First-principles data

Within r2SCAN, IrGe$_{2}$ (No. 225) is found to have a volume per atom of 17.3 Å^3/atom.
Within r²SCAN+rVV10, HgCdSeS (No. 9) is found to have a volume per atom of 26.9 Å^3/atom.
Within HSE06, Bi8In3Nb4SbO28 (P2/m) is found to have a volume per atom of 14.1 Å^3/atom.
Sc$_{3}$SiS$_{2}$ (No. 71) was studied in r2SCAN, where its volume per atom equals 18.7 Å^3/atom.
Y$_{7}$ScNb$_{8}$O$_{32}$ (No. 5) was studied in r²SCANh, where its volume per atom equals 12.1 Å^3/atom.
Within r2SCAN, TiV$_{2}$C (No. 63) is found to have a volume per atom of 11.4 Å^3/atom.
Hf$_{6}$Fe$_{16}$Si$_{7}$ (No. 8) (no spin) was studied in r2SCAN, where its volume per atom equals 12.5 Å^3/atom.
Na$_{2}$Cu$_{5}$Si$_{4}$O$_{14}$ (No. 2) was studied in r2SCAN, where its volume per atom equals 12.0 Å^3/atom.